formula, symmetry, system, functional, result
Pt₂NiAgAl₆, "P3m1, no. 156", "(112̄0) slab, 8.4 Å film", HSE06, density of states within about 0.2 eV of the Fermi energy 0.268 states/eV per atom
Mn2AuC, R-3m, "(11-20) surface, 8.6 Å film", HSE06, calculated E_g 0.0 eV